DFT results

tetragonal Ga₂Ag₂La (I4/mmm) by r2SCAN -> imaginary part of the interband dielectric function at 3 eV 6.6, imaginary part of the interband dielectric function at 5 eV 10
Li2Ca2Ta3O10 (I4/mmm) by r2SCAN -> imaginary part of the interband dielectric function at 0.5 eV 9.3, imaginary part of the interband dielectric function at 0.75 eV 1.6, imaginary part of the interband dielectric function at 1 eV 1.1, imaginary part of the interband dielectric function at 1.25 eV 0.57, imaginary part of the interband dielectric function at 1.5 eV 0.20, imaginary part of the interband dielectric function at 2 eV 0.07
CaLa2MgO (P4/mmm) by r2SCAN+rVV10 -> imaginary part of the interband dielectric function at 3 eV 5.4, imaginary part of the interband dielectric function at 5 eV 3.4
Ni2IrZn8 (C2/m) by r2SCAN -> imaginary part of the interband dielectric function at 3 eV 16, imaginary part of the interband dielectric function at 5 eV 9.2
tetragonal PdNi₂Co (P4/mmm) by r2SCAN -> imaginary part of the interband dielectric function at 3 eV 11, imaginary part of the interband dielectric function at 5 eV 4.7
monoclinic SnIn₂Sr₂ (C2/m) by r2SCAN -> imaginary part of the interband dielectric function at 3 eV 13, imaginary part of the interband dielectric function at 5 eV 5.3
IrAu2Zn8 (Immm) by r2SCAN -> imaginary part of the interband dielectric function at 3 eV 14, imaginary part of the interband dielectric function at 5 eV 6.2
hexagonal Al₃IrLa₃Si₂ (P-62m) by r2SCAN -> imaginary part of the interband dielectric function at 3 eV 21, imaginary part of the interband dielectric function at 5 eV 8.7
monoclinic Pt₂Zr₂Hf₃ (C2/m) by r2SCAN -> imaginary part of the interband dielectric function at 0.5 eV 82, imaginary part of the interband dielectric function at 0.75 eV 46, imaginary part of the interband dielectric function at 1 eV 38, imaginary part of the interband dielectric function at 1.25 eV 31, imaginary part of the interband dielectric function at 1.5 eV 26, imaginary part of the interband dielectric function at 2 eV 22
orthorhombic Pd₃LaGe (Cmcm) by r2SCAN -> imaginary part of the interband dielectric function at 0.5 eV 46, imaginary part of the interband dielectric function at 0.75 eV 34, imaginary part of the interband dielectric function at 1 eV 24, imaginary part of the interband dielectric function at 1.25 eV 27, imaginary part of the interband dielectric function at 1.5 eV 27, imaginary part of the interband dielectric function at 2 eV 16
YRuSi (Pnma) by r2SCAN -> imaginary part of the interband dielectric function at 3 eV 14, imaginary part of the interband dielectric function at 5 eV 9.5
orthorhombic In₆YSr₅ (Immm) by r2SCAN -> imaginary part of the interband dielectric function at 3 eV 7.2, imaginary part of the interband dielectric function at 5 eV 4.7
orthorhombic Pt₂La₂Ge (Immm) by r2SCAN -> imaginary part of the interband dielectric function at 3 eV 12, imaginary part of the interband dielectric function at 5 eV 10
cubic MnCrWTi (F-43m) by r2SCAN -> imaginary part of the interband dielectric function at 0.5 eV 69, imaginary part of the interband dielectric function at 0.75 eV 27, imaginary part of the interband dielectric function at 1 eV 22, imaginary part of the interband dielectric function at 1.25 eV 19, imaginary part of the interband dielectric function at 1.5 eV 23, imaginary part of the interband dielectric function at 2 eV 33
PdIr3Se8 (C2/m) by r2SCAN+rVV10 -> imaginary part of the interband dielectric function at 3 eV 12, imaginary part of the interband dielectric function at 5 eV 6.6
Y2Pd2Cu3 (C2/m) by r2SCAN -> imaginary part of the interband dielectric function at 0.5 eV 78, imaginary part of the interband dielectric function at 0.75 eV 57, imaginary part of the interband dielectric function at 1 eV 46, imaginary part of the interband dielectric function at 1.25 eV 30, imaginary part of the interband dielectric function at 1.5 eV 21, imaginary part of the interband dielectric function at 2 eV 12
monoclinic Pt₂La₃Si₄ (C2/m) by r2SCAN -> imaginary part of the interband dielectric function at 3 eV 12, imaginary part of the interband dielectric function at 5 eV 9.2
tetragonal AgPt₅As (P4/mmm) by r2SCAN -> imaginary part of the interband dielectric function at 0.5 eV 73, imaginary part of the interband dielectric function at 0.75 eV 43, imaginary part of the interband dielectric function at 1 eV 40, imaginary part of the interband dielectric function at 1.25 eV 34, imaginary part of the interband dielectric function at 1.5 eV 38, imaginary part of the interband dielectric function at 2 eV 23
orthorhombic Ir₂Co (Immm) by r2SCAN -> imaginary part of the interband dielectric function at 0.5 eV 114, imaginary part of the interband dielectric function at 0.75 eV 84, imaginary part of the interband dielectric function at 1 eV 66, imaginary part of the interband dielectric function at 1.25 eV 50, imaginary part of the interband dielectric function at 1.5 eV 44, imaginary part of the interband dielectric function at 2 eV 40
tetragonal AgPt₂Mg₃ (P4/mmm) by r2SCAN -> imaginary part of the interband dielectric function at 3 eV 7.3, imaginary part of the interband dielectric function at 5 eV 4.3
tetragonal Co₂MgLaGe₂ (P4mm) by r2SCAN -> imaginary part of the interband dielectric function at 3 eV 13, imaginary part of the interband dielectric function at 5 eV 8.8
tetragonal CuPt₂Ti (I4/mmm) by r2SCAN -> imaginary part of the interband dielectric function at 3 eV 24, imaginary part of the interband dielectric function at 5 eV 6.8
tetragonal Ga₈RuZr₂ (P4/mmm) by r2SCAN -> imaginary part of the interband dielectric function at 0.5 eV 47, imaginary part of the interband dielectric function at 0.75 eV 31, imaginary part of the interband dielectric function at 1 eV 37, imaginary part of the interband dielectric function at 1.25 eV 30, imaginary part of the interband dielectric function at 1.5 eV 23, imaginary part of the interband dielectric function at 2 eV 19
Nb3Rh (Fm-3m) by r2SCAN -> imaginary part of the interband dielectric function at 0.5 eV 61, imaginary part of the interband dielectric function at 0.75 eV 62, imaginary part of the interband dielectric function at 1 eV 88, imaginary part of the interband dielectric function at 1.25 eV 69, imaginary part of the interband dielectric function at 1.5 eV 82, imaginary part of the interband dielectric function at 2 eV 46